Simulation summary

formula	space group	method	bare conduction-electron plasma energy E_p [eV]	minimum unscreened plasma energy over polarizations [eV]	ħω of the lowest plasmon [eV]	fraction of incident sunlight absorbed by an opaque specimen [%]	T_lum (film thickness 10 nm) [%]	energy width ΔE of the hyperbolic window [eV]
orthorhombic Ir2 Sc1 Zr3	Pmc21	DFT-r2SCAN	2.85	2.58	14.12	49	27	0.00
orthorhombic Ni1 V1	Pmma	DFT-r2SCAN	3.68	3.46	11.70	38	13	0.00